r2SCAN+U predicts that SrMn2O3 (Immm) has a net magnetic moment of 0.00 μB/atom.

r2SCAN+rVV10 gives RhPdIn2 (#225) a density of 10.90 g/cm³, an energy above competing phases of 28 meV/atom, a cohesive energy of 4.42 eV/atom and a states at Fermi level of 0.48 per eV per atom.

r2SCAN gives TiRu2O6 (#136) a density of 6.05 g/cm³, an energy above competing phases of 41 meV/atom and a cohesive energy of 5.68 eV/atom.

HSE06 with spin-orbit coupling gives HgAlAsTe (#25) a spin splitting at the conduction edge in HSE06 of 8 meV, a linear coefficient of the conduction edge's spin splitting in HSE06 of 0.76 eV Å, a share of Rashba's pattern in the conduction edge's spins in HSE06 of 94 %, a share of the conduction edge's spins on one axis in HSE06 of 73 %, an overall share of the conduction edge's spins on one axis in HSE06 of 73 % and a valley splitting of the valence edge in HSE06 of 0.000 meV.